[a mean-field microkinetic model on optB88-vdW//rev-vdW-DF2 (worse than guessing on published processes)] thermal ALD of Rh on Rh(111) from Rh(Me-amd)(CO)2, then chd, doses: 10 Pa for 2 s then 100 Pa for 10 s, with 5 s purges, Me-amd: N,N'-dimethylacetamidinate, chd: 1,3-cyclohexadiene (remark: this model missed its lab check; the model has no sink for the precursor's carbon, so any that stays limits growth; no growth of Rh, with solid C favoured; that may be false, as this functional puts deposition too far uphill): net Rh gain per ALD cycle at a substrate temperature of 100 °C = 0.00 atoms/nm², net Rh gain per ALD cycle at a substrate temperature of 200 °C = 0.0094 atoms/nm²